monoclinic HfO2 in P21/c, Mg on Hf's site, charge -1, spin 1/2, about C1 symmetry, nucleus: O with 2 Hf at 2.16 to 2.23 Å and 1 Mg at 2.17 Å, with the most spin by r2SCAN on HSE06 geometries (remark: this charge is never the stable one) → nuclear quadrupole coupling constant of ¹⁷O -13.3 MHz, Voronoi atomic spin population ρ 0.771 electrons
low quartz (silicon(IV) oxide), Oᵢ-Oᵢ, charge -1, spin 1/2, about C1 symmetry, nucleus: O with 2 Si at 1.60 to 1.61 Å, 2.63 Å from the atom with the most spin by r2SCAN on HSE06 geometries → nuclear quadrupole coupling constant of ¹⁷O -5.49 MHz, Voronoi atomic spin population ρ 0.008 electrons